{"compound": "PtGeS", "space_group": "Pca21, orthorhombic", "method": "HSE06", "calculated electronic band gap [eV]": 1.42}
{"compound": "Ca2GdTaO6", "space_group": "P21/c", "method": "r²SCAN", "calculated electronic band gap [eV]": 4.31}
{"compound": "vaterite-type ErBO3", "space_group": "C2/c, monoclinic", "method": "HSE06", "remark": "4f levels left out", "calculated electronic band gap [eV]": 7.42}
{"compound": "InAsTe3", "space_group": "P21/m, monoclinic", "method": "vdW-DF-cx", "calculated electronic band gap [eV]": 0.00}